Ta<sub>2</sub>LiNaO<sub>6</sub> [R3], -3% biaxial strain in the (10-10) plane / SevenNet-l3i5 (machine-learned potential) / E<sub>strained</sub> − E<sub>unstrained</sub>: 15.96 meV atom⁻¹ / ⟨σ<sub>∥</sub>⟩ (tension positive): -7.454 GPa
PbMnCa [P4/nmm] / DFT-LDA (remark: not the ground state) / mean atomic volume: 23.9 Å^3/atom